Calculated properties

* glassy ITO (In:Sn = 57:43): r2SCAN with HSE06's shift (remark: a learned potential made the glass) calculated Tauc gap 2.084 eV, index of refraction at 633 nm 2.115
* glassy silicon-tellurium (41 at.% Si and 59 at.% Te): r2SCAN with HSE06's shift (remark: a learned potential made the glass; this method failed a lab check: Tauc gap, between like materials) calculated Tauc gap 1.181 eV
* glassy germanium-tellurium-selenium (14 at.% Ge, 30 at.% Te and 56 at.% Se): r2SCAN with HSE06's shift (remark: a learned potential made the glass; this method failed a lab check: Tauc gap, between like materials) calculated Tauc gap 1.146 eV
* glassy Al₂₆.₈B₁₄.₅Si₂.₆O₃₄.₂N₂₁.₉: r2SCAN with HSE06's shift (remark: a learned potential made the glass) calculated Tauc gap 4.811 eV, index of refraction at 633 nm 1.776
* glassy Si-Zn-Ti-Al-O (cation ratio Si:Zn:Ti:Al = 45:29:16:10): r2SCAN with HSE06's shift (remark: a learned potential made the glass) calculated Tauc gap 4.671 eV, index of refraction at 633 nm 1.731
* amorphous Si60B29Sr11 oxide: r2SCAN with HSE06's shift (remark: a learned potential made the glass) calculated Tauc gap 7.161 eV, index of refraction at 633 nm 1.516
* glassy In-Zn-W-O (cation ratio In:Zn:W = 74:20:6): r2SCAN with HSE06's shift (remark: a learned potential made the glass) calculated Tauc gap 2.392 eV, index of refraction at 633 nm 2.147
* glassy Al-B-Ge-O (cation ratio Al:B:Ge = 65:24:11): r2SCAN with HSE06's shift (remark: a learned potential made the glass) calculated Tauc gap 5.449 eV, index of refraction at 633 nm 1.648
* glassy (Zr₀.₇Ti₀.₃)O₂: r2SCAN with HSE06's shift (remark: a learned potential made the glass) calculated Tauc gap 4.361 eV, index of refraction at 633 nm 2.269
* glassy Ta-Ga-Hf-O (cation ratio Ta:Ga:Hf = 59:29:12): r2SCAN with HSE06's shift (remark: a learned potential made the glass) calculated Tauc gap 4.790 eV, index of refraction at 633 nm 2.016
* glassy Al-Zr-Si-O (cation ratio Al:Zr:Si = 64:27:9): r2SCAN with HSE06's shift (remark: a learned potential made the glass) calculated Tauc gap 5.546 eV, index of refraction at 633 nm 1.831
* glassy germanium-tellurium-selenium-sulfur (18 at.% Ge, 22 at.% Te, 49 at.% Se and 11 at.% S): r2SCAN with HSE06's shift (remark: a learned potential made the glass; this method failed a lab check: Tauc gap, between like materials) calculated Tauc gap 1.224 eV
* glassy Bi/Al-doped TeO₂ (13 cation % Bi and 8 cation % Al): r2SCAN with HSE06's shift (remark: a learned potential made the glass) calculated Tauc gap 3.780 eV, index of refraction at 633 nm 2.187
* glassy La-Zr-O (cation ratio La:Zr = 68:32): r2SCAN with HSE06's shift (remark: a learned potential made the glass) calculated Tauc gap 5.106 eV, index of refraction at 633 nm 2.090
* glassy Al₂₂.₈Si₁₇.₉O₃₈N₂₁.₄: r2SCAN with HSE06's shift (remark: a learned potential made the glass) calculated Tauc gap 5.311 eV, index of refraction at 633 nm 1.787
* amorphous P13Te78Se9: r2SCAN with HSE06's shift (remark: a learned potential made the glass; this method failed a lab check: Tauc gap, between like materials) calculated Tauc gap 0.354 eV
* glassy B-Al-Na-O (cation ratio B:Al:Na = 56:23:21): r2SCAN with HSE06's shift (remark: a learned potential made the glass) calculated Tauc gap 6.962 eV, index of refraction at 633 nm 1.480
* glassy Si-B-P-O (cation ratio Si:B:P = 56:22:22): r2SCAN with HSE06's shift (remark: a learned potential made the glass) calculated Tauc gap 7.859 eV, index of refraction at 633 nm 1.473
* glassy Si₃₀Al₇.₉B₃.₇O₂₀.₄N₃₈: r2SCAN with HSE06's shift (remark: a learned potential made the glass) calculated Tauc gap 4.904 eV, index of refraction at 633 nm 1.862
* amorphous Al72Si28 oxide: r2SCAN with HSE06's shift (remark: a learned potential made the glass) calculated Tauc gap 5.961 eV, index of refraction at 633 nm 1.617
* glassy Al-Sr-O (cation ratio Al:Sr = 74:26): r2SCAN with HSE06's shift (remark: a learned potential made the glass) calculated Tauc gap 5.403 eV, index of refraction at 633 nm 1.669
* amorphous Hf21Te79 oxide: r2SCAN with HSE06's shift (remark: a learned potential made the glass) calculated Tauc gap 3.724 eV, index of refraction at 633 nm 2.133
* glassy Zr₁₅.₂Al₁₀.₉Hf₁₀.₁O₅₇.₄N₆.₄: r2SCAN with HSE06's shift (remark: a learned potential made the glass) calculated Tauc gap 4.236 eV, index of refraction at 633 nm 2.128
* amorphous Hf77Si9Zr9Ta5 oxide: r2SCAN with HSE06's shift (remark: a learned potential made the glass) calculated Tauc gap 5.174 eV, index of refraction at 633 nm 2.086